When CH3O on Ir(211) with 1.6 preadsorbed MeCp ligands per nm² (surface cell area 1.82 nm²) is calculated with r2SCAN+rVV10//rev-vdW-DF2 (remark: the same calculation in rev-vdW-DF2 missed its lab check on clean surfaces; the clean surface's cell may differ in width), the change in adsorption energy relative to the clean surface (positive = weaker binding) is 0.14 eV.